Calculated properties

Q: What does r2SCAN+rVV10 give for a neutral Cd vacancy in CsCdAuS2 (Cmme) (Cd-rich)?
A: The formation energy is 3.0 eV.

Task: estimate the r²SCAN result for a neutral N vacancy in CaY2NS2 (P-3m1) (N-rich).
Answer: formation energy 4.3 eV

Task: estimate the r²SCAN result for neutral V_O in Co2In2GeO8 (C2/m) (oxygen chemical potential at its upper limit).
Answer: formation energy 3.7 eV

Q: What does r²SCAN give for neutral V_S in ordered GeSe0.5S0.5 (P21/m) (sulfur chemical potential at its upper limit)?
A: The formation energy is 2.5 eV.

Q: What does r²SCAN give for neutral V_O in bismuth orthoborate (P21/c) (oxygen chemical potential at its upper limit)?
A: The formation energy is 4.8 eV.

Task: estimate the r²SCAN result for neutral V_S in ordered Mg0.25Cd0.75S (P-4m2) (sulfur chemical potential at its upper limit).
Answer: formation energy 3.0 eV

Task: estimate the r²SCAN result for a neutral C vacancy in V2CuC (P63/mmc) (C-rich).
Answer: formation energy 2.5 eV

Task: estimate the r²SCAN result for neutral v_O in epsilon-silver vanadium oxide (oxygen chemical potential at its upper limit).
Answer: formation energy 1.4 eV

Task: estimate the r2SCAN+rVV10 result for neutral V_Se in Bi4As2Se3 (P-3m1) (selenium chemical potential at its upper limit).
Answer: formation energy 1.7 eV

Task: estimate the r²SCAN result for neutral V_Ga in defect chalcopyrite cadmium gallium selenide (I-4) (gallium chemical potential at its upper limit).
Answer: formation energy 3.7 eV

Task: estimate the r²SCAN result for neutral V_Tb in TbPt2Be2 (I4/mmm) (terbium chemical potential at its upper limit).
Answer: formation energy 4.3 eV

Q: What does r²SCAN give for a neutral Se vacancy in Na3AsSe3 (P213) (Se-rich)?
A: The formation energy is 2.1 eV.

Task: estimate the r2SCAN+rVV10 result for a neutral Se vacancy in K2HfSe3 (C2/m) (Se-rich).
Answer: formation energy 4.5 eV

Task: estimate the r²SCAN result for neutral V_Mn in phi-Mn3Al10 (manganese chemical potential at its upper limit).
Answer: formation energy 1.4 eV

Q: What does r2SCAN+U give for neutral V_O in Mg2MnWO6 (R3) (oxygen chemical potential at its upper limit)?
A: The formation energy is 5.7 eV.

Task: estimate the r2SCAN+rVV10 result for a neutral Cu vacancy in Cu2Ga2Te3S (C2) (Cu-rich).
Answer: formation energy 0.2 eV

Task: estimate the r²SCAN result for neutral V_C in Hf5NbC5 (C2/m) (carbon chemical potential at its upper limit).
Answer: formation energy 1.3 eV

Task: estimate the r²SCAN result for neutral V_O in AlIr2O6 (P321) (oxygen chemical potential at its upper limit).
Answer: formation energy 3.9 eV

Task: estimate the r²SCAN result for neutral V_N in Sc2Zr2N3 (C2/m) (nitrogen chemical potential at its upper limit).
Answer: formation energy 4.3 eV

Task: estimate the r2SCAN+U result for neutral V_O in RbFeBP2O8(OH) (P21/c) (oxygen chemical potential at its upper limit).
Answer: formation energy 4.0 eV

Q: What does r2SCAN+rVV10 give for a neutral Zn vacancy in Tb2AgZn (P4/mmm) (Zn-rich)?
A: The formation energy is 1.5 eV.

Task: estimate the r2SCAN+rVV10 result for neutral V_Se in Na2SnSe3 (Cc) (selenium chemical potential at its upper limit).
Answer: formation energy 1.1 eV

Task: estimate the r²SCAN result for neutral V_O in double perovskite YNMO (oxygen chemical potential at its upper limit).
Answer: formation energy 4.3 eV

Task: estimate the r2SCAN+rVV10 result for neutral V_Al in CuHg2AlTe4 (Pmn21) (aluminum chemical potential at its upper limit).
Answer: formation energy 2.2 eV